Calculated properties

## CaPt3B (space group P-6m2)
DFT-r2SCAN results
cell length a: 5.455 Å
lattice parameter c: 3.004 Å

## ordered InAs0.625Sb0.375 (space group Pm)
DFT-r2SCAN results
cell length a: 6.270 Å
unit-cell edge length b: 4.438 Å
lattice parameter c: 17.77 Å

## BiRu3O6 (space group R3), Fe-for-Ru substitution (Fe_Ru) (site 2 of 3), 1 out of 9
DFT-r2SCAN results
remark: doubtful: the cells may be in different spin or electronic states, so their differences needn't come from the stated change
cell length a: 5.430 Å
lattice parameter c: 13.65 Å
change in average atomic volume: 1.023 %

## Ni2In3Bi (space group Fmm2)
DFT-r2SCAN results
cell length a: 5.501 Å
unit-cell edge length b: 9.101 Å
lattice parameter c: 9.224 Å
volumetric mass density: 9.649 g/cm³
average nearest-neighbor distance ⟨d_NN⟩: 2.745 Å
average nearest-neighbor distance around Bi (CN = 15): 3.214 Å

## Ga4TeSe3 (space group P21/m)
r2SCAN+D3(BJ) results
cell length a: 6.638 Å
unit-cell edge length b: 3.840 Å
lattice parameter c: 16.44 Å

## CsAgTeS3 (space group P21/c), Pb substituting for Ag, 1 in 4
DFT-r2SCAN results
cell length a: 7.954 Å
unit-cell edge length b: 10.95 Å
lattice parameter c: 9.223 Å
average distance from the impurity site to the 4 nearest atoms: 2.865 Å
change in average atomic volume: 4.065 %

## KO2Cl (space group Cmcm), Te-for-Cl substitution (Te_Cl), 1 out of 8
DFT-HSE06 results
cell length a: 6.255 Å
unit-cell edge length b: 6.550 Å
lattice parameter c: 7.475 Å
average distance from the impurity site to the 2 nearest atoms: 1.851 Å
change in average atomic volume: 1.785 %

## CoNi4 (space group C2/m)
DFT-r2SCAN results
cell length a: 4.252 Å
unit-cell edge length b: 2.456 Å
lattice parameter c: 10.20 Å
volumetric mass density: 9.244 g/cm³
average nearest-neighbor distance ⟨d_NN⟩: 2.455 Å
average nearest-neighbor distance around Co (CN = 12): 2.462 Å